Simulation summary

CoHf$_3$ (Cmcm, #63) by r2SCAN → shortest Hf–Co distance 2.57 angstrom